Calculated properties

[PBEsol on HSE06 geometries] AlN (aluminum nitride), Ge-for-Al substitution next to a S-for-N substitution (Ge_Al–S_N), charge +1, spin 1/2, about Cs symmetry, nucleus: S with 3 Al at 2.23 to 2.27 Å and 1 Ge at 2.34 Å, part of the defect, 2.34 Å from the atom with the most spin (remark: this charge is never the stable one; the isotropic part lacks core polarization): isotropic ³³S hyperfine coupling a = -1.23 MHz, axial ³³S hyperfine coupling b (A∥ = a + 2b) = -0.25 MHz
[r2SCAN on HSE06 geometries] monoclinic HfO2 (P21/c), Ba on Hf's site next to S on O's site, charge -1, spin 1/2, on the O site with 3 Hf at a mean 2.08 Å, about C1 symmetry, nucleus: S with 2 O at 2.31 to 2.54 Å, 3 Hf at 2.45 to 2.71 Å and 1 Ba at 2.97 Å, part of the defect and with the most spin (remark: this charge is never the stable one; the isotropic part lacks core polarization): isotropic ³³S hyperfine coupling a = 55.1 MHz, axial ³³S hyperfine coupling b (A∥ = a + 2b) = 58.2 MHz
[HSE06] zinc-blende SiGe (F-43m), S on Si's site, an ordered alloy, charge +1, spin 1/2, about Td symmetry, nucleus: S with 4 Ge at 2.51 Å, part of the defect, 2.51 Å from the atom with the most spin (remark: the isotropic part lacks core polarization): isotropic ³³S hyperfine coupling a = 374 MHz, axial ³³S hyperfine coupling b (A∥ = a + 2b) = 0.00 MHz
[r2SCAN on HSE06 geometries] 4H-silicon carbide, S-for-C substitution (S_C), 4H polytype, charge +1, spin 1/2, on the hexagonal site of C, about Cs symmetry, nucleus: S with 4 Si at 2.18 to 2.31 Å, part of the defect, 2.31 Å from the atom with the most spin (remark: the isotropic part lacks core polarization): isotropic ³³S hyperfine coupling a = 48.3 MHz, axial ³³S hyperfine coupling b (A∥ = a + 2b) = 1.41 MHz